monoclinic SrCuN in C2/c / r²SCAN / elastic constant C11 110 GPa / elastic constant C12 51.4 GPa / elastic constant C13 41.6 GPa / elastic constant C22 108 GPa / elastic constant C23 52.2 GPa / elastic constant C33 108 GPa
orthorhombic Zr₂Ni₃Al₅ in Cmc2₁ / r²SCAN / elastic constant C44 46.6 GPa / elastic constant C55 90.3 GPa / elastic constant C66 85.7 GPa
Zr2Ti2BiSb in I4mm / r²SCAN / elastic constant C11 150 GPa / elastic constant C12 89.6 GPa / elastic constant C13 87.6 GPa / elastic constant C33 188 GPa / elastic constant C44 27.8 GPa / elastic constant C66 111 GPa
monoclinic Y₆Si₂PTe₃ in C2/m / r2SCAN+rVV10 / elastic constant C44 71.5 GPa / elastic constant C55 42.2 GPa / elastic constant C66 36.2 GPa / elastic constant C15 16.2 GPa / elastic constant C25 -8.7 GPa / elastic constant C35 -7.0 GPa
monoclinic NaVCl₄ in C2/c / r2SCAN+U+rVV10 / elastic constant C44 8.0 GPa / elastic constant C55 12.0 GPa / elastic constant C66 10.6 GPa / elastic constant C15 -8.4 GPa / elastic constant C25 -5.2 GPa / elastic constant C35 -15.5 GPa
tetragonal Ba₂CoRhO₆ in I4/mmm / r2SCAN+U / elastic constant C11 238 GPa / elastic constant C12 59.0 GPa / elastic constant C13 116 GPa / elastic constant C33 303 GPa / elastic constant C44 96.1 GPa / elastic constant C66 54.7 GPa
monoclinic MgCo₃O₆ in C2 / r2SCAN+U / elastic constant C11 342 GPa / elastic constant C12 99.1 GPa / elastic constant C13 54.4 GPa / elastic constant C22 362 GPa / elastic constant C23 59.0 GPa / elastic constant C33 173 GPa
orthorhombic caesium guanidinate in Pnma / r2SCAN+rVV10 / elastic constant C11 41.2 GPa / elastic constant C12 11.8 GPa / elastic constant C13 25.6 GPa / elastic constant C22 68.7 GPa / elastic constant C23 14.2 GPa / elastic constant C33 44.4 GPa
triclinic C₁₂H₁₅ClO₃ in P1̄ / r2SCAN+rVV10 / elastic constant C45 1.5 GPa / elastic constant C46 0.2 GPa / elastic constant C56 0.8 GPa
tetragonal Mg₅Ag₄Au in P4/mmm / r²SCAN / elastic constant C11 93.0 GPa / elastic constant C12 65.5 GPa / elastic constant C13 65.8 GPa / elastic constant C33 91.9 GPa / elastic constant C44 55.0 GPa / elastic constant C66 55.9 GPa
monoclinic Bi₅Ru₂O₁₂ in C2/m / r²SCAN / elastic constant C44 44.7 GPa / elastic constant C55 32.4 GPa / elastic constant C66 48.7 GPa / elastic constant C15 37.2 GPa / elastic constant C25 6.8 GPa / elastic constant C35 4.1 GPa
monoclinic IrSb₂ in P2₁/c / r²SCAN / elastic constant C44 77.6 GPa / elastic constant C55 68.5 GPa / elastic constant C66 98.2 GPa / elastic constant C15 7.6 GPa / elastic constant C25 -17.4 GPa / elastic constant C35 -26.3 GPa
orthorhombic Ca₂GeTe₃ in Immm / r2SCAN+rVV10 / elastic constant C44 19.5 GPa / elastic constant C55 50.4 GPa / elastic constant C66 19.1 GPa
triclinic Cu₂V₆O₁₅ in P1̄ / r2SCAN+U / elastic constant C11 253 GPa / elastic constant C12 60.0 GPa / elastic constant C13 98.6 GPa / elastic constant C22 88.9 GPa / elastic constant C23 71.5 GPa / elastic constant C33 232 GPa
orthorhombic CaZnIn₂ in Cmcm / r²SCAN / elastic constant C11 86.5 GPa / elastic constant C12 29.9 GPa / elastic constant C13 43.0 GPa / elastic constant C22 80.3 GPa / elastic constant C23 18.4 GPa / elastic constant C33 92.4 GPa
tetragonal W₂Si in I4/mcm / r²SCAN / elastic constant C11 484 GPa / elastic constant C12 234 GPa / elastic constant C13 199 GPa / elastic constant C33 460 GPa / elastic constant C44 158 GPa / elastic constant C66 156 GPa
triclinic YWO₄Br in P1̄ / r²SCAN / elastic constant C11 90.8 GPa / elastic constant C12 20.3 GPa / elastic constant C13 37.6 GPa / elastic constant C22 128 GPa / elastic constant C23 22.9 GPa / elastic constant C33 115 GPa
triclinic Au₄SnSb in P1 / r²SCAN / elastic constant C44 18.4 GPa / elastic constant C55 9.3 GPa / elastic constant C66 17.1 GPa / elastic constant C14 -6.1 GPa / elastic constant C15 0.4 GPa / elastic constant C16 0.1 GPa
V2MoSiO6 in P1 / r2SCAN+U / elastic constant C11 335 GPa / elastic constant C12 166 GPa / elastic constant C13 153 GPa / elastic constant C22 349 GPa / elastic constant C23 165 GPa / elastic constant C33 335 GPa
monoclinic C₂₂H₂₈N₂O₂S₂ in C2 / r2SCAN+rVV10 / elastic constant C44 5.9 GPa / elastic constant C55 6.9 GPa / elastic constant C66 6.2 GPa / elastic constant C15 3.0 GPa / elastic constant C25 1.2 GPa / elastic constant C35 2.8 GPa
FeNi4Ir2 in C2/m / r²SCAN / elastic constant C46 4.3 GPa
tetragonal BaCa₂Ti₂O₇ in I4/mmm / r²SCAN / elastic constant C11 289 GPa / elastic constant C12 88.0 GPa / elastic constant C13 102 GPa / elastic constant C33 281 GPa / elastic constant C44 93.4 GPa / elastic constant C66 103 GPa
BaCu2GeS4 in I-42m / r²SCAN (remark: elastically unstable) / elastic constant C11 70.8 GPa / elastic constant C12 84.8 GPa / elastic constant C13 48.4 GPa / elastic constant C33 63.1 GPa / elastic constant C44 20.6 GPa / elastic constant C66 32.5 GPa
LaMg3Ir2 in C2/m / r²SCAN / elastic constant C46 3.6 GPa